Calculations on monolayer ZrNCl on Pt(111) with r2SCAN+rVV10 with HSE06 band edges (remark: this method failed a lab check: a barrier's change between two contacts, against spectra) yield an n-type Schottky barrier height of 0.667 eV and a p-type Schottky barrier height of 2.21 eV.

With r2SCAN+rVV10 with HSE06 band edges, we obtain for Fm-3m TiC(100) on top of Pnma Mg2SiO4(100) (remark: this method failed a lab check: a barrier's change between two metals on one substrate) an n-type Schottky barrier height of 3.60 eV and a p-type Schottky barrier height of 3.18 eV.